First-principles data

DFT (r2SCAN) run on CaBiO2F (space group P2_1/m, monoclinic) finished: splitting of the top two valence bands = 0.64 eV
DFT (r2SCAN) run on La4O4BrCl3 (space group P4mm, tetragonal) finished: splitting of the top two valence bands = 0.00 eV
r2SCAN+rVV10 run on Ba3AsCl3 (space group Pm-3m, cubic) finished: splitting of the top two valence bands = 0.00 eV
DFT (r2SCAN) run on TlAgBeF4 (thallium silver beryllium fluoride) (space group P2_1/m, monoclinic) finished: splitting of the top two valence bands = 0.00 eV
r2SCAN+rVV10 run on K2SnAs2 (potassium tin arsenide) (space group Ibam, orthorhombic) finished: splitting of the top two valence bands = 0.26 eV
r2SCAN+rVV10 run on C2H12BI3N2 (space group P21/m) finished: splitting of the top two valence bands = 0.00 eV
DFT (r2SCAN) run on CdScO(AsO4) (space group C2/c, monoclinic) finished: splitting of the top two valence bands = 0.03 eV
DFT (r2SCAN) run on Ca3Al3SbSi2O14 (space group P321, trigonal) finished: splitting of the top two valence bands = 0.00 eV
DFT (r2SCAN) run on K4OsO6 (potassium osmium oxide) (space group R-3c, rhombohedral) finished: splitting of the top two valence bands = 0.00 eV
r2SCAN+rVV10 run on C7H7N5O3 (space group P-1, triclinic) finished: splitting of the top two valence bands = 0.24 eV
r2SCAN+rVV10 run on C16H13BrN2O4S (space group P-1, triclinic) finished: splitting of the top two valence bands = 0.09 eV
DFT (r2SCAN) run on RbPO3 (space group Cmcm, orthorhombic) finished: splitting of the top two valence bands = 0.02 eV
DFT (r2SCAN) run on K2NaAgF4 (potassium sodium silver fluoride) (space group P2/m, monoclinic) finished: splitting of the top two valence bands = 0.00 eV
r2SCAN+rVV10 run on C13H10O3S4 (space group P-1, triclinic) finished: splitting of the top two valence bands = 0.31 eV
r2SCAN+rVV10 run on C11H9N3 (space group P-1, triclinic) finished: splitting of the top two valence bands = 0.20 eV
DFT (r2SCAN) run on Li5MnN4 (lithium manganese nitride) (space group Pmmn, orthorhombic) finished: splitting of the top two valence bands = 0.13 eV
DFT (r2SCAN) run on BaGe2F6 (space group C2/c) finished: splitting of the top two valence bands = 0.13 eV
DFT (r2SCAN) run on Ti2Ni2InSb (titanium nickel indium antimonide) (space group I-42d, tetragonal) finished: splitting of the top two valence bands = 0.00 eV
DFT (r2SCAN) run on La2NbO5 (space group I4/m) finished: splitting of the top two valence bands = 0.71 eV
r2SCAN+rVV10 run on CsHg2Br5 (cesium mercury bromide) (space group P2_1/m, monoclinic) finished: splitting of the top two valence bands = 0.00 eV
DFT (r2SCAN) run on NaTbSi2O6 (space group P-1, triclinic) finished: splitting of the top two valence bands = 0.01 eV
r2SCAN+rVV10 run on Sc2H2Br3Cl (space group P3m1, trigonal) finished: splitting of the top two valence bands = 0.37 eV
DFT (r2SCAN) run on Fr2OsO2F4 (space group C2/m, monoclinic) finished: splitting of the top two valence bands = 2.21 eV
r2SCAN+U run on orthorhombic WO2 (space group Pnma) finished: splitting of the top two valence bands = 0.00 eV